Simulation summary

Nb3Ru4In (R-3m) | MACE-MPA-0 (machine-learned potential) (remark: without LO-TO splitting) | highest Γ-point phonon frequency 196 cm^-1